Simulation summary

crystal	system	theory	remark	A_iso(⁶⁹Ga) [MHz]	dipolar hyperfine coupling T(⁶⁹Ga) (A∥ = A_iso + 2T) [MHz]
gallium mononitride (GaN)	nitrogen interstitial, charge 0, spin 1/2, about Cs symmetry, nucleus: Ga with 4 N at 1.88 to 1.94 Å, 1.88 Å from the atom with the most spin	PBEsol on HSE06 geometries	the isotropic part lacks core polarization	-63.8	-1.56